Calculated properties

- alpha-quartz SiO2 in P3221, Ga on Si's site next to interstitial Cu, charge -1, spin 1/2, about C1 symmetry: r2SCAN on HSE06 geometries (remark: this charge is never the stable one) net spin on all the Cu atoms 0.36 electrons, net spin on all the Ga atoms 0.00 electrons, net spin on all the O atoms 0.43 electrons, net spin on all the Si atoms 0.21 electrons